Calculated properties

## Sn6NO (R-3)
PET-OMat-S (machine-learned potential) results
remark: doubtful: it relaxed to a cell whose proportions differ from the given one's by over 8%
elastic modulus C11: 69.73 GPa
elastic modulus C12: 64.12 GPa
elastic modulus C13: 58.77 GPa
elastic modulus C33: 64.36 GPa
elastic modulus C44: 5.82 GPa